First-principles data

| formula | case | method | Rh···H separation in the bond undergoing cleavage [Å] | order of the breaking rhodium-hydrogen bond from Mayer analysis | forming Rh–Si bond length [Å] | MBO(Rh···Si) for the bond being formed | forming Si–H bond length [Å] | MBO(Si···H) for the bond being formed |
|---|---|---|---|---|---|---|---|---|
| transition structure for the gas-phase insertion reaction between RhH(CO)4 and SiF2 to give Rh(SiHF2)(CO)4 | singlet pathway | ωB97X-D3(BJ) | 1.63 | 0.58 | 2.77 | 0.34 | 1.83 | 0.29 |